DFT results

formula  space group  case  method  remark  result
Ac5 Si4  P6/mmm, No. 191  N_i  r²SCAN  -  Eb of one added N atom 2.59 eV; effective volume of one added nitrogen atom 1.3 Å³; change in total cell magnetisation on addition of one nitrogen atom -1.07 Bohr magnetons
Ge2 Sc1 Ti1 Y2  Pccm, No. 49  N_i  r²SCAN  -  Eb of one added N atom 2.71 eV; effective volume of one added nitrogen atom 5.3 Å³; change in total cell magnetisation on addition of one nitrogen atom 1.23 Bohr magnetons
Ti15Ga5Sn4  I4/mcm  interstitial N  r²SCAN  -  Eb of one added N atom 2.03 eV; effective volume of one added nitrogen atom 8.6 Å³; change in total cell magnetisation on addition of one nitrogen atom 4.19 Bohr magnetons
Cu2 Ga1 Sr1  R-3m, No. 166  N_i  r²SCAN  in a cell of 12 atoms  Eb of one added N atom 0.24 eV; effective volume of one added nitrogen atom 0.6 Å³
Ga5 Hf15 Sn4  Cmcm, No. 63  N_i  r²SCAN  -  Eb of one added N atom 3.82 eV; effective volume of one added nitrogen atom -3.3 Å³; change in total cell magnetisation on addition of one nitrogen atom 0.00 Bohr magnetons
Al17 Ca47 Sc2  P1, No. 1  N_i  r²SCAN  -  Eb of one added N atom 3.35 eV; effective volume of one added nitrogen atom -2.7 Å³; change in total cell magnetisation on addition of one nitrogen atom 0.45 Bohr magnetons
Sc3 Si2  P63mc, No. 186  N_i  r²SCAN  -  Eb of one added N atom 3.59 eV; effective volume of one added nitrogen atom -1.9 Å³; change in total cell magnetisation on addition of one nitrogen atom 0.00 Bohr magnetons
Lu2Y2ScGe3  R-3m  interstitial N  r²SCAN  -  Eb of one added N atom 3.80 eV; effective volume of one added nitrogen atom -1.9 Å³; change in total cell magnetisation on addition of one nitrogen atom 0.00 Bohr magnetons